C$_{16}$H$_{10}$CdN$_{6}$S$_{2}$ in No. 2
functional: r2SCAN+rVV10
ΔE$_{f}$: 0.1 eV atom⁻¹